Simulation summary

PBE+D3(BJ) run on Na2MgSn (P63/mmc) (remark: doubtful: the cell isn't fully relaxed) finished: ΔH_f = -0.22 eV per atom
r2SCAN run on Ge7C (P3m1), +0.8% biaxial strain in the (0001) plane finished: V/N = 20.4 Å3/atom